- ordered HfGe0.5Si0.5O4 in No. 82: PBE calculated E_g 4.40 eV
- AlBP2 in R3m, Ge substituting for B, 1 in 7: PBE (remark: doubtful) calculated width of the largest electronic gap close to E_F 0.576 eV, calculated highest occupied to lowest unoccupied eigenvalue gap 0.000 eV
- Ga2AsBi in R3m, (11-20) surface, 4.2 Å film: LDA E_surf 0.45 J/m2
- ordered Zr0.5Ti0.5Te0.5Se1.5, two-dimensional (2D) nanosheet: r2SCAN+SOC (remark: doubtful: it includes the strain energy of another functional's geometry) mixing energy relative to isostructural ZrTiSe4 and ZrTiTe4 sheets -7.209 meV atom⁻¹